Simulation summary

Meep, on r²SCAN gives HfRh3B (Pm-3m) a wire-grid extinction ratio (ER) at λ = 365 nm of 41.6 dB and a TM transmittance of the wire-grid polarizer at 365 nm of 63 %.